Simulation summary

MACE-MPA-0 (machine-learned potential) gives CuGaO2 (copper(I) gallium oxide) (space group #156) a min. optical phonon freq. at Γ (imag. as negative) of 57.67 cm^-1.

PET-OMat-S (machine-learned potential) predicts that Ag2PdO2 (space group Immm) (at 4 GPa) has a min. optical phonon freq. at Γ (imag. as negative) of 38.45 cm^-1.

LDA predicts that HfTiO4 (hafnium titanate) (space group #119) (+2.4% equibiaxial strain in (001), other strain components zero) has a min. optical phonon freq. at Γ (imag. as negative) of -188.2 cm^-1.

rigid-ion Morse (force field) predicts that Cu2O (space group Pn-3m) (+2.4% biaxial strain in the (110) plane, other dimensions held) has a min. optical phonon freq. at Γ (imag. as negative) of 53.96 cm^-1.

PET-OMAD-S (machine-learned potential) gives CsRbGeBrI5 (space group Imm2) a min. optical phonon freq. at Γ (imag. as negative) of 11.39 cm^-1.

GGA-PBEsol gives CSi2N4 (space group P21/m) (-1% uniaxial strain along [010]) a min. optical phonon freq. at Γ (imag. as negative) of 119.1 cm^-1.

r²SCAN gives CoAl3 (space group Pm-3m) a min. optical phonon freq. at Γ (imag. as negative) of 161.5 cm^-1.

GGA-PBE gives NaInClI (space group #160) (at a pressure of 2 GPa) a min. optical phonon freq. at Γ (imag. as negative) of 57.35 cm^-1 and an average ε∞ of 4.557.

PET-OMat-S (machine-learned potential) predicts that a nanosheet of GeBi2S2Te2 (uniaxial ΔL/L0 = +3.2% along the in-plane direction orthogonal to a shortest lattice vector) has a min. optical phonon freq. at Γ (imag. as negative) of 26.75 cm^-1.

GGA-PBE gives LiBeP (space group #129) ((001) in-plane biaxial strain of +1%) a min. optical phonon freq. at Γ (imag. as negative) of 189.3 cm^-1, an average ε∞ of 8.278 and a n_avg (long-wavelength limit, mean over directions) of 2.877.

MACE-MPA-0 (machine-learned potential) gives AlCu (space group #123) ((001) in-plane biaxial strain of +1.5%) a min. optical phonon freq. at Γ (imag. as negative) of 196.4 cm^-1.

optB88-vdW gives MoWS2Te2 (space group P-6m2) (+1.5% biaxial strain in the (0001) plane) a min. optical phonon freq. at Γ (imag. as negative) of 23.80 cm^-1.

EAM (force field) gives Fe4Ni (space group #69) a min. optical phonon freq. at Γ (imag. as negative) of 27.85 cm^-1.

r²SCAN gives YScGaN3 (space group #156) a min. optical phonon freq. at Γ (imag. as negative) of 88.84 cm^-1, an average ε∞ of 8.490 and a n_avg (long-wavelength limit, mean over directions) of 2.914.

LDA predicts that TiWSi2 (space group #25) has a min. optical phonon freq. at Γ (imag. as negative) of 177.0 cm^-1.

As measured, unstrained BaTiO3 (P4mm) has an electronic permittivity of 5.8 (square of refractive index). As measured, unstrained BaTiO3 (orthorhombic, Amm2) has a refractive index of 2.395 (at 589 nm, least principal value). GGA-PBE gives orthorhombic perovskite barium titanium oxide ((001) in-plane biaxial strain of +0.5%) a min. optical phonon freq. at Γ (imag. as negative) of -108.6 cm^-1, an average ε∞ of 5.546 and a n_avg (long-wavelength limit, mean over directions) of 2.355.

rVV10 gives TiCoCl6 (space group #146) a min. optical phonon freq. at Γ (imag. as negative) of 66.77 cm^-1.

r²SCAN predicts that Zn2STe (space group P3m1) has a min. optical phonon freq. at Γ (imag. as negative) of 53.19 cm^-1.

PBE+D3(BJ) predicts that rhombohedral bismuth triselenide has a min. optical phonon freq. at Γ (imag. as negative) of 43.59 cm^-1.

GGA-PBE gives tetragonal lanthanum oxide chloride ((001) in-plane biaxial strain of +3%) a min. optical phonon freq. at Γ (imag. as negative) of 80.24 cm^-1, an average ε∞ of 4.282, a n_avg (long-wavelength limit, mean over directions) of 2.069 and a birefringence n∥ − n⊥ relative to the optic axis of -0.059.

PET-OMat-S (machine-learned potential) predicts that Cs2PdC2 (space group #164) (at a pressure of 0.5 GPa) has a min. optical phonon freq. at Γ (imag. as negative) of 26.31 cm^-1.

GGA-PBEsol gives ZrTiO4 (zirconium titanate) (space group #115) (at a pressure of 12 GPa) a min. optical phonon freq. at Γ (imag. as negative) of -125.3 cm^-1.

GGA-PBEsol gives MnNiF4 (space group Cmmm) a min. optical phonon freq. at Γ (imag. as negative) of 55.45 cm^-1.

MACE-MPA-0+D3(BJ) (machine-learned potential) gives MgLu2O4 (space group #139) (at a pressure of 6 GPa) a min. optical phonon freq. at Γ (imag. as negative) of -98.89 cm^-1.

GGA-PBEsol predicts that δ-tungsten mononitride (space group #187) (uniaxial [1-100] strain of -1%) has a min. optical phonon freq. at Γ (imag. as negative) of 478.1 cm^-1.

PBE+D3(BJ) predicts that ZnPb3O4 (space group #99) has a min. optical phonon freq. at Γ (imag. as negative) of 28.65 cm^-1, an average ε∞ of 6.335 and a n_avg (long-wavelength limit, mean over directions) of 2.517.

PET-MAD-S 1.6 (machine-learned potential) predicts that K2Sn2PSb (space group P3m1) has a min. optical phonon freq. at Γ (imag. as negative) of 40.99 cm^-1.

PBE+D3(BJ) gives CdI2-type magnesium dibromide ((0001) in-plane biaxial strain of +0.5%) a min. optical phonon freq. at Γ (imag. as negative) of 93.45 cm^-1, an average ε∞ of 3.421 and a n_avg (long-wavelength limit, mean over directions) of 1.850.

GGA-PBE gives AlSn (space group #187) a min. optical phonon freq. at Γ (imag. as negative) of 122.3 cm^-1.

GGA-PBEsol predicts that BiCl3 (space group Pm-3m) (+2% biaxial strain in the (001) plane, other dimensions held) has a min. optical phonon freq. at Γ (imag. as negative) of -104.4 cm^-1.

PET-OMat-S (machine-learned potential) gives CdGeNSb (space group #156) (constrained to the CdTiNSb lattice) a min. optical phonon freq. at Γ (imag. as negative) of 56.30 cm^-1.

LDA predicts that epsilon-indium(II) selenide (-2.4% equibiaxial strain in (0001), other strain components zero) has a min. optical phonon freq. at Γ (imag. as negative) of 20.68 cm^-1.